Calculations on a parallel bilayer of HfS2 sliding from AbC AbC to AbC BcA stacking (sites lettered from the bottom, anions in capitals) with optB86b-vdW (remark: not checked against measurements; sensitive to the choice of valence shells) yield an interlayer binding energy (in AbC AbC stacking) of 21.94 meV/Å², a sliding barrier (out of AbC AbC stacking) of 28.06 meV per unit cell, a sliding barrier per area (out of AbC AbC stacking) of 2.483 meV/Å², a sliding barrier (out of AbC BcA stacking) of 3.14 meV per unit cell and a peak interlayer shear stress (out of AbC AbC stacking) of 472 MPa.

Calculations on gaseous V(NEtMe)2⁻ (quintet, anion of: bis(ethylmethylamido)vanadium) with ωB97X-D3(BJ) yield a zero-point energy of 5.911 eV.

With LAK, we obtain for oxygen vacancy in TaN(001)/a-SiO$_{2}$/TaN(001) stack (+4.0 O/nm²) (2.0 angstrom from the electrode's outer atomic plane at interface no. 2, bonding partners 1 Si and 1 Ta, 8.0×10¹³ per square centimetre) (remark: one site in one model) a number of Bader electrons that the electrode gains from the defect of 0.26.

With scalar-relativistic r2SCAN, we obtain for a single gas-phase pair of neutral F and Pb atoms (zero of energy at infinitely separated atoms, lowest electronic state obtained) (remark: not checked against measurements; lacks spin-orbit coupling, which matters here) an interaction energy (0.9 Å apart) of 143.1 eV, an interaction energy (1 Å apart) of 89.61 eV, an interaction energy (1.1 Å apart) of 55.68 eV, an interaction energy (1.2 Å apart) of 32.64 eV, an interaction energy (1.3 Å apart) of 17.93 eV and an interaction energy (1.4 Å apart) of 8.673 eV.